α-alumina, Va_O–N_O, net spin 0 μB at charge +3 and 1 μB at charge +2, in a metastable form at charge +3 by r2SCAN (remark: the carrier changes its orbital on the way; one vibration describes it poorly; one charge would lose its carrier to a band; such barriers missed their lab check, and real ones can be far lower) -> classical hole-capture energy barrier from the crossing of the configuration-coordinate curves, initial charge +2 0.85 eV
beta-Ga2O3 (C2/m), Ca on Ga's site next to a vacancy of Ga, on the Ga site with 4 O neighbours at a mean 1.84 Å and the Ga site with 6 O neighbours at a mean 2.00 Å, net spin 0 μB at charge -2 and 1 μB at charge -3, in a metastable form at charge -2 by DD-r²SCAN (remark: one charge is never the lowest (negative U); may be a broken-symmetry spin state; the pair isn't bound at some charges; an unsure charge correction; the carrier's state changes on the way, so the curve is extrapolated; from an extrapolated curve; such barriers missed their lab check, and real ones can be far lower) -> classical electron capture barrier at charge -2 from the configuration coordinate diagram 0.44 eV
3C-silicon carbide, H_i, net spin 1 μB at charge 0 and 0 μB at charge -1, in a metastable form at charge 0 by DD-r²SCAN (remark: one charge is never the lowest (negative U); from an extrapolated curve; such barriers missed their lab check, and real ones can be far lower) -> classical hole-capture energy barrier from the crossing of the configuration-coordinate curves, initial charge -1 0.22 eV
monoclinic hafnium oxide, Sn_Hf–C_O, on the O site with 3 Hf neighbours at a mean 2.08 Å, net spin 0 μB at charge +2 and 1 μB at charge +1, in a metastable form at charge +2 by HSE06 (remark: a lower electronic state was found; one charge is never the lowest (negative U); the host also self-traps holes; such barriers missed their lab check, and real ones can be far lower) -> classical hole-capture energy barrier from the crossing of the configuration-coordinate curves, initial charge +1 0.27 eV, Marcus activation energy for hole capture by the defect in charge state +1 0.19 eV
ordered Hf0.5Zr0.5O2 (Pc), H_i–F_O, on the O site with 1 Hf + 2 Zr neighbours at a mean 2.11 Å, net spin 1 μB at charge -1 and 0 μB at charge -2 by HSE06 (remark: one charge is never the lowest (negative U); one vibration describes it poorly; such barriers missed their lab check, and real ones can be far lower) -> classical electron capture barrier at charge -1 from the configuration coordinate diagram 0.43 eV
gallium nitride, Fe_i, net spin 4 μB at charge +2 and 3 μB at charge +1 by r2SCAN (remark: the carrier changes its orbital on the way; a real capture probably passes through an excited state; from an extrapolated curve; such barriers missed their lab check, and real ones can be far lower) -> classical electron capture barrier at charge +2 from the configuration coordinate diagram 0.09 eV
α-quartz silica (P3_221), F_i–Hf_Si, net spin 1 μB at charge 0 and 0 μB at charge -1, in a metastable form at charge 0 by HSE06 (remark: the carrier changes its orbital on the way; such barriers missed their lab check, and real ones can be far lower) -> classical electron capture barrier at charge 0 from the configuration coordinate diagram 1.35 eV, activation barrier for capture of an electron at charge 0, Marcus model 2.49 eV, Marcus activation energy for hole capture by the defect in charge state -1 0.00 eV
silicon, Sn_Si–Se_Si, net spin 1 μB at charge +1 and 0 μB at charge 0 by DD-r²SCAN (remark: from an extrapolated curve; such barriers missed their lab check, and real ones can be far lower) -> classical electron capture barrier at charge +1 from the configuration coordinate diagram 1.42 eV
monoclinic zirconia, Se_O, on the O site with 3 Zr neighbours at a mean 2.09 Å, net spin 0 μB at charge +4 and 1 μB at charge +3, in a metastable form at charge +4 by HISS (remark: it has rearranged away from the named sites; one charge is never the lowest (negative U); the host also self-traps holes; such barriers missed their lab check, and real ones can be far lower) -> classical hole-capture energy barrier from the crossing of the configuration-coordinate curves, initial charge +3 0.03 eV, Marcus activation energy for hole capture by the defect in charge state +3 0.06 eV